We ran r2SCAN+rVV10 shifted to the HSE06 gap on hexagonal ordered In0.25Ga0.75Se (space group P6_3mc) and found that its real part of the refractive index at 589 nm with the electric field perpendicular to c is 2.92 and its refractive index along the c axis at 589 nm is 2.96. When KFe3(SO4)2(OH)6 (space group R-3m) is calculated with r2SCAN+U, the net magnetization is 0.19 μB per atom. We ran r2SCAN+SOC on monoclinic PbHg2O4 (space group C2/m) and found that its energy separation of the spin-split valence bands is 0.00 meV, its k-linear spin-splitting coefficient of the valence band is 0.00 eV Å, its spin-orbit-induced spin splitting in the conduction band is 0.00 meV and its CB spin-splitting coefficient α is 0.00 eV Å. When tetragonal Hf2Pt2Cu2InAl (space group P-4m2) is calculated with DFT-r2SCAN, the 5d orbital population per Hf atom (occupied states) is 3.2, the Hf 5d-band center vs. EF (occupied states) is -3.02 eV, the 5d orbital population per Pt atom (occupied states) is 8.9, the Pt 5d-band center vs. EF (occupied states) is -4.14 eV, the 3d orbital population per Cu atom (occupied states) is 9.7 and the Cu 3d-band center vs. EF (occupied states) is -3.33 eV. We ran r2SCAN+rVV10 shifted to the HSE06 gap on monoclinic Na2PrHoSe4 (space group P2/m) and found that its n(0) is 2.39, its ε∞ is 5.71, its refractive index at 589 nm is 2.57, its birefringence in the long-wavelength limit is 0.143, its birefringence (λ = 589 nm) is 0.196 and its optical absorption edge at 1 μm⁻¹ (direct transitions only) is 3.23 eV. We ran DFT-r2SCAN on Y2ZrAs3 (space group I4/mmm) and found that its plasma frequency ωp is 4.08 eV, its rms electron group velocity at EF is 7.29 ×10⁵ m/s, its bulk resistivity × electron mean free path is 22.1 ×10⁻¹⁶ Ω m², its lowest Drude plasma frequency is 4.01 eV, its ħω_p (max) is 4.22 eV and its product of resistivity and electron mean free path along the most favourable axis is 21.9 ×10⁻¹⁶ Ω m². When LaNi4Al (space group P-6m2) is calculated with DFT-r2SCAN, the imaginary dielectric function ε2 (interband only) at 0.5 eV is 72, the imaginary dielectric function ε2 (interband only) at 0.75 eV is 64, the imaginary dielectric function ε2 (interband only) at 1 eV is 45, the imaginary dielectric function ε2 (interband only) at 1.25 eV is 32, the imaginary dielectric function ε2 (interband only) at 1.5 eV is 31 and the imaginary dielectric function ε2 (interband only) at 2 eV is 20. When monoclinic HfFeZn11 (space group C2/m) is calculated with DFT-r2SCAN, the closest Zn–Zn contact distance is 2.49 Å, the NN Fe–Zn separation is 2.52 Å and the NN Hf–Zn separation is 3.00 Å. When orthorhombic Ba2ScAlS5 (space group Cmc2_1) is calculated with r2SCAN+rVV10, the magnitude of the Al quadrupole coupling constant is 5.41 MHz and the highest NQR transition frequency for Al is 1.51 MHz. When hexagonal Ta2Co3Ge (space group P6_3/mmc) is calculated with DFT-r2SCAN, the EFG Vzz (Ta) is -6.45 ×10²¹ V/m², the electric field gradient asymmetry η at the tantalum nucleus is 0.13, the magnitude of the Ta quadrupole coupling constant is 494 MHz, the highest NQR transition frequency for Ta is 106 MHz, the EFG Vzz (Co) is 1.37 ×10²¹ V/m² and the electric field gradient asymmetry η at the cobalt nucleus is 0.61. We ran DFT-r2SCAN on tetragonal BaPr2Sc2O7 (space group P4_2/mnm) and found that its mh* (ab plane) is 7.1 m0 and its c-axis hole mass mh,c is 7.8 m0. We ran DFT-r2SCAN on tetragonal Cu4Au4Ge (space group I4/mmm) and found that its DOS at the Fermi level (SOC included) is 0.29 per eV per atom. When orthorhombic LaNi2Al3 (space group Cmcm) is calculated with DFT-r2SCAN, the La-5d N(EF) per eV per La atom is 0.71, the La-4f N(EF) per eV per La atom is 0.074, the Ni-3d N(EF) per eV per Ni atom is 0.44 and the Al-3p N(EF) per eV per Al atom is 0.22. When Cs2YMg3F12 (space group R-3m) is calculated with DFT-HSE06, the magnitude of the largest F magnetic moment within atomic spheres is 0.16 μB. We ran DFT-r2SCAN on tetragonal La2Rh4Ga3Sn (space group P-4m2) and found that its 5d orbital population per La atom (occupied states) is 1.9, its La 5d-band center vs. EF (occupied states) is -2.67 eV, its 4f orbital population per La atom (occupied states) is 0.2, its La 4f-band center vs. EF (occupied states) is -1.76 eV, its 4d orbital population per Rh atom (occupied states) is 8.4 and its Rh 4d-band center vs. EF (occupied states) is -2.43 eV. When orthorhombic Ni2B (space group Pnma) is calculated with DFT-r2SCAN, the ħω_p (intraband, unscreened) is 3.90 eV, the lowest of the three principal unscreened plasma energies is 3.49 eV, the lowest bulk plasmon energy is 9.75 eV, the LSPR quality factor −ε′/ε″ (λ = 633 nm) is 0.10, the solar absorptance αs (opaque) is 41 % and the VLT (10 nm film) is 25 %. We ran DFT-r2SCAN on rhombohedral Sr3LaIr8 (space group R3m) and found that its logarithmic volume derivative of the magnetic moment is 2.15 and its K is 167 GPa. When tetragonal Ba3Bi2O7 (space group I4/mmm) is calculated with DFT-r2SCAN, the VLT (10 nm film) is 95 %, the hyperbolic window width is 0.59 eV and the mean imaginary part of the interband dielectric function from 800 to 2500 nm is 3.2. We ran DFT-HSE06 on cubic Fr4NaHg3F12 (space group Im-3m) and found that its theoretical band gap in one spin channel is 3.99 eV. We ran r2SCAN+rVV10 on trigonal ordered CdSe0.5S0.5 (space group P3m1) and found that its conduction-band density-of-states effective mass is 0.13 m0, its effective density of states in the conduction band at 300 K is 1.2e+18 cm^-3, its energy distance from the lowest conduction band to the next is 1.57 eV, its mh* is 0.99 m0, its hole DOS effective mass is 1.7 m0 and its 300 K effective density of valence-band states NV is 5.5e+19 cm^-3. When monoclinic C13H16S5 (space group P2_1) is calculated with r2SCAN+rVV10, the theoretical minimum vertical gap between the valence and conduction bands is 2.22 eV. We ran DFT-r2SCAN on tetragonal Sr2Pd3Ge4Si (space group P-4m2) and found that its E_f is -0.58 eV per atom. When monoclinic Li2MnCl5 (space group Cm) is calculated with r2SCAN+U, the electron effective mass along b is 0.71 m0 and the electron mass 2° off the a-axis is 2.2 m0. When rhombohedral Sr3LaTa3O12 (space group R3m) is calculated with DFT-r2SCAN, the average Bader volume of Sr is 15.9 Å^3, the average Bader volume of La is 18.7 Å^3, the average Bader volume of Ta is 8.9 Å^3 and the average Bader volume of O is 13.0 Å^3. We ran r2SCAN+rVV10 on triclinic C12H11ClN4O2 (space group P-1) and found that its E_f is -0.13 eV per atom. When Am2(CN2)Cl2 (space group C2/m) is calculated with DFT-r2SCAN, the me* is 0.91 m0. When monoclinic Na3TcCl7 (space group Cm) is calculated with r2SCAN+rVV10, the average Bader volume of Na is 9.7 Å^3, the average Bader volume of Tc is 12.4 Å^3 and the average Bader volume of Cl is 32.8 Å^3. We ran DFT-r2SCAN on Fe2NiCu (space group Pmmm) and found that its average Bader volume of Fe is 11.0 Å^3, its average Bader volume of Ni is 11.9 Å^3 and its average Bader volume of Cu is 11.8 Å^3. We ran DFT-HSE06 on orthorhombic Li8Sb2Po (space group Immm) and found that its theoretical band gap Eg is 1.42 eV. When RuIrO4 (space group I41md) is calculated with DFT-r2SCAN, the optical absorption per unit volume of a small spherical particle in water between 400 and 700 nm is 19 μm²/μm³ and the optical absorption per unit volume of a small spherical particle in water between 700 and 1350 nm is 9.7 μm²/μm³. When triclinic Bi6PuO12 (space group P-1) is calculated with r2SCAN+U, the spin splitting between the valence band edges is 0.14 eV and the energy of the other spin channel's band edge above the conduction band minimum is 0.74 eV. When monoclinic TlCr2SnO8 (space group C2/m) is calculated with r2SCAN+U, the cell volume per atom is 16.1 Å3/atom.